DFT (r2SCAN) gives SrBi(CO3)2 (C2/c) an unscreened intraband plasma energy of 2.41 eV, a smallest principal Drude plasma energy ħω_p of 0.23 eV, a lowest volume plasmon energy Ep of 2.62 eV, an above-plasmon transparency window width of 1.01 eV, a solar absorptivity of the opaque material of 66 % and a daylight transmission at 10 nm thickness of 99 %.